Compound & Space group & Theory & Result \\
\hline
Mg3VIr4 & P4/mmm, No. 123 & r2SCAN meta-GGA & V/N 14.3 A^3/atom \\
La4GaAl & C2/m, No. 12 & r2SCAN meta-GGA & bulk modulus B 36 GPa \\